Simulation summary

With HSEsol+SOC, we obtain for CaAg6Pb2 (space group P4/mmm) a volume of 21.5 Å³/atom.

Calculations on CdZn5STe3Se2 (space group Pm) with HSE06 yield a volume of 26.3 Å³/atom.